Crystal & Symmetry & System & Functional & Result \\
\hline
Ti$_6$PdIn & Pm$\bar{3}$, #200 & - & PET-OMAD-S (machine-learned potential) & B$_0$ 121 GPa \\
SnGeO4 & Pmmm & +4.5% uniaxial strain along [100] & rigid-ion Morse (force field) & lowest optical phonon frequency at Γ (imaginary shown as negative) -63.34 1/cm \\